{"formula": "calcium nickel arsenide CaNi2As2", "sg": "P-3m1", "xc": "PET-OMat-S (machine-learned potential)", "average volume per atom [Å3/atom]": 18}
{"formula": "SbTe3", "sg": "P4/mmm", "xc": "PBEsol", "average volume per atom [Å3/atom]": 31}